Calculated properties

NaZnPuO$_5$ in C2/c by r2SCAN shifted to the HSE06 gap → refractive index in the long-wavelength limit 2.19, ε$_{inf}$ 4.81, optical constant n at 589 nm 2.35, birefringence Δn at long wavelengths 0.027, birefringence at 589 nm 0.088, Abbe no. 8.3
Li$_3$AgAt$_4$ in I$\bar{4}$2m by r2SCAN+rVV10 shifted to the HSE06 gap → refractive index in the long-wavelength limit 2.01, ε$_{inf}$ 4.05, optical constant n at 589 nm 2.10, birefringence Δn at long wavelengths 0.003, birefringence at 589 nm 0.005, Abbe no. 16
Na2CaRuO4 in Imma by r2SCAN shifted to the HSE06 gap → refractive index in the long-wavelength limit 2.07, ε$_{inf}$ 4.29, optical constant n at 589 nm 2.17, birefringence Δn at long wavelengths 0.212, birefringence at 589 nm 0.252, energy at which direct absorption first reaches 1 per micrometre 3.10 eV
BaTm2Te4 in Pnma by r2SCAN+rVV10 shifted to the HSE06 gap → refractive index in the long-wavelength limit 2.75, ε$_{inf}$ 7.56, optical constant n at 589 nm 3.14, birefringence Δn at long wavelengths 0.060, birefringence at 589 nm 0.142, energy at which direct absorption first reaches 1 per micrometre 2.17 eV
Nb$_2$Ir$_2$GaSb in I$\bar{4}$2d by r2SCAN shifted to the HSE06 gap → refractive index in the long-wavelength limit 4.23, ε$_{inf}$ 17.9, optical constant n at 589 nm 5.80, birefringence Δn at long wavelengths 0.012, birefringence at 589 nm 0.172, energy at which direct absorption first reaches 1 per micrometre 1.44 eV
SrZr6O2F22 in P63mc by r2SCAN shifted to the HSE06 gap → refractive index in the long-wavelength limit 1.67, ε$_{inf}$ 2.79, optical constant n at 589 nm 1.68, birefringence Δn at long wavelengths 0.045, birefringence at 589 nm 0.049, Abbe no. 64
Fr$_4$RbBr$_5$ in Immm by r2SCAN+rVV10 shifted to the HSE06 gap → refractive index in the long-wavelength limit 1.65, ε$_{inf}$ 2.71, optical constant n at 589 nm 1.67, birefringence Δn at long wavelengths 0.002, birefringence at 589 nm 0.002, Abbe no. 37
AgTi$_2$(AsO$_4$)$_3$ in R$\bar{3}$c by r2SCAN shifted to the HSE06 gap → refractive index in the long-wavelength limit 1.89, ε$_{inf}$ 3.55, optical constant n at 589 nm 1.94, birefringence Δn at long wavelengths 0.040, birefringence at 589 nm 0.048, Abbe no. 23